r2SCAN with semicore states gives a Ga atom (bonded to 4 O at 1.82 to 1.85 Å) in low-density amorphous structure of InGaZnO₄ at 5.53 grams per cubic centimetre (defect-free, quenched sample 8) (remark: such values missed their lab check; a learned potential made the glass) a C_Q(⁷¹Ga) of -8.4 MHz.
HSE06 on r2SCAN geometries gives a Ga atom (bonded to 5 O; 3.86 Å from the defect) at interstitial H (charge -1; as H on metal; nearest metals Ga at 1.5 Å, Ga at 3.0 Å, Ga at 3.1 Å, Ga at 3.1 Å and Ga at 3.2 Å) in glassy Ga₂O₃ (remark: such values missed their lab check; a learned potential made the glass; usually not the lowest form at this charge) a C_Q(⁷¹Ga) of 15.2 MHz.
LAK on r2SCAN geometries gives a Ga atom (neighbours O at 1.84, 1.85 and 1.85 Å; H at 1.61 Å; nearest metal Ga at 3.02 Å; 1.61 Å from the defect) at an O vacancy holding two H (charge 0; as two H on metals; the missing O was bonded to 2 In and 1 Ga; nearest metals Ga at 1.9 Å, In at 2.1 Å, In at 2.2 Å, Ga at 3.6 Å and In at 3.7 Å) in amorphous In-Ga mixed oxide with a molar In-to-Ga ratio of 1:1 (remark: such values missed their lab check; a learned potential made the glass) a C_Q(⁷¹Ga) of 12.3 MHz and an electric field gradient asymmetry parameter of 0.46.
DFT-r2SCAN predicts that a Ga atom (bonded to 4 O at 1.80 to 1.91 Å) (the higher in coupling of 2 such) in amorphous 2:1:1 indium-gallium-zinc oxide (defect-free, quenched sample 1) (remark: such values missed their lab check; a learned potential made the glass) has a C_Q(⁷¹Ga) of 18.9 MHz and an electric field gradient asymmetry parameter of 0.22.
DFT-r2SCAN gives a Ga atom (bonded to 4 O; 3.37 Å from the defect) at an O vacancy holding one H (charge -1; as H on metal; the missing O was bonded to 1 Ga and 3 Zn; nearest metals Ga at 1.6 Å, Zn at 1.6 Å, Ga at 2.0 Å, Ga at 3.2 Å and Ga at 3.3 Å) in amorphous 1:3:2 indium-gallium-zinc oxide (remark: such values missed their lab check; a learned potential made the glass; it may ionize in a larger cell; metals trap two of the electrons, and in HSE06 such forms are almost never as stable as charge +1) a C_Q(⁷¹Ga) of -11.7 MHz and an electric field gradient asymmetry parameter of 0.58.
DFT-r2SCAN gives a Ga atom (bonded to 4 O at 1.85 to 1.87 Å) in amorphous Ga-Zn mixed oxide with a molar Ga-to-Zn ratio of 2:1 (defect-free, quenched sample 2) (remark: such values missed their lab check; a learned potential made the glass) a C_Q(⁷¹Ga) of 12.8 MHz and an electric field gradient asymmetry parameter of 0.34.